DFT results

compound  symmetry  system  method  strain energy per atom [meV atom⁻¹]  mean in-plane stress σ∥ (positive = tensile) [GPa]
Pb5Sn5S6Te4  Cm  +1.2% biaxial strain in the (100) plane  DFT-PBEsol  2.555  1.212